hexagonal CuScGe (P6₃mc) / r2SCAN / formation energy per atom: -0.71 eV per atom
orthorhombic Nb₅Ge₄ (Pnma) / r2SCAN / formation energy per atom: -0.45 eV per atom
rhombohedral YCsS₂ (R-3m) / r²SCAN+rVV10 / formation energy per atom: -2.18 eV per atom
orthorhombic Ga₁₅Ir₂₄MgLa₈ (Cmm2), spin-paired calculation / r2SCAN / formation energy per atom: -0.73 eV per atom
MgZn3S4 (Pmn21) / r2SCAN / formation energy per atom: -1.14 eV per atom
rhombohedral Pt₃Ca₂O₈ (R-3m) / r2SCAN / formation energy per atom: -1.54 eV per atom
trigonal Ga₂Cs₂Sb₂O₇ (P-3m1) / r2SCAN / formation energy per atom: -1.85 eV per atom
Cd3(BO3)2 (Pnnm), no spin / r2SCAN / formation energy per atom: -1.92 eV per atom
ZrNb2Fe9 (P3m1) / r2SCAN / formation energy per atom: -0.05 eV per atom
rhombohedral MoV₃O₆ (R32) / r2SCAN / formation energy per atom: -2.43 eV per atom
trigonal In₂₄CoSi₂₃O₇₂ (P312) / r2SCAN / formation energy per atom: -2.32 eV per atom
orthorhombic FeSc₃C₄ (Immm) / r2SCAN / formation energy per atom: -0.50 eV per atom
monoclinic TaGaO₃ (C2/m) / HSE06 / formation energy per atom: -2.24 eV per atom
hexagonal In₃CuPd₂Er₃ (P-62m) / r2SCAN / formation energy per atom: -0.80 eV per atom
trigonal ZnMgCaN₂ (P3m1) / HSE06 / formation energy per atom: -0.63 eV per atom
tetragonal V₇RhBa₂₄O₄₀ (I-4m2) / r²SCAN+U / formation energy per atom: -2.85 eV per atom
orthorhombic AlCdSbTe (Pmn2₁) / rev-vdW-DF2 / formation energy per atom: -0.28 eV per atom
monoclinic SnHgCu₂Te₂S₂ (C2) / HSE06+D3 / formation energy per atom: -0.28 eV per atom
orthorhombic Hf₃CN₂ (Immm) / r2SCAN / formation energy per atom: -1.68 eV per atom
rhombohedral La₂PS (R-3m) / r²SCAN+rVV10 / formation energy per atom: -2.20 eV per atom
scheelite-type BaMoO4 (I41/a) / r²SCAN+rVV10 / formation energy per atom: -2.79 eV per atom; vs measured: formation enthalpy = -373.8 kcal/mol (298 K)
tetragonal Fe₁₁Si₅ (I4/mmm) / r2SCAN / formation energy per atom: -0.17 eV per atom
tetragonal Sn₁₅Pr₄Sr (P4/mmm) / OFR2 / formation energy per atom: -0.50 eV per atom
orthorhombic Ga₅Pt₃Ba (Cmcm) / r2SCAN / formation energy per atom: -0.73 eV per atom
Hg3TeS2 (C2) / r²SCAN+rVV10 / formation energy per atom: -0.19 eV per atom
orthorhombic RuTaP (Pnma) / r2SCAN / formation energy per atom: -0.85 eV per atom
Cd12Zn4TeSe15 (R3m) / r²SCAN+rVV10 / formation energy per atom: -0.73 eV per atom
hexagonal Ga₃Gd (P6₃/mmc) / r2SCAN / formation energy per atom: -0.57 eV per atom
monoclinic Nb₂S (C2/m) / r2SCAN / formation energy per atom: -0.78 eV per atom
triclinic CrCaP₂O₇ (P-1) / HSE06 / formation energy per atom: -2.59 eV per atom
hexagonal Ba₃NaO (P6₃/mmc) / r2SCAN / formation energy per atom: -1.05 eV per atom
tetragonal Ag₂BaRbTe₄ (I4mm) / r2SCAN / formation energy per atom: -0.87 eV per atom